Simulation summary

| crystal | symmetry | functional | inverse range of the screening [Å⁻¹] |
|---|---|---|---|
| Ba3SnS4 | R3m | a fit to the RPA's screening (on r2SCAN's bands) | 1.19 |
| Na2SnO2 | C2/c | a fit to the RPA's screening (on r2SCAN's bands) | 1.18 |
| SbS2 | C2/m | a fit to the RPA's screening (on r2SCAN's bands) | 1.19 |
| Si2O3 | R-3c | a fit to the RPA's screening (on r2SCAN's bands) | 1.26 |
| Li3BiTe3 | R3c | a fit to the RPA's screening (on r2SCAN's bands) | 1.10 |
| Ag3SI | R3 | a fit to the RPA's screening (on r2SCAN's bands) | 1.31 |
| PbCdGeS4 | I-4 | a fit to the RPA's screening (on r2SCAN's bands) | 1.23 |
| rhombohedral ZnIn2S4 | R3m | a fit to the RPA's screening (on r2SCAN's bands) | 1.24 |
| CaMgCdN2 | P3m1 | a fit to the RPA's screening (on r2SCAN's bands) | 1.33 |
| SiAsCl2 | C2/m | a fit to the RPA's screening (on r2SCAN's bands) | 1.20 |
| InGaS3 | Cmc2_1 | a fit to the RPA's screening (on r2SCAN's bands) | 1.26 |
| FrLaO2 | P6_3/mmc | a fit to the RPA's screening (on r2SCAN's bands) | 1.34 |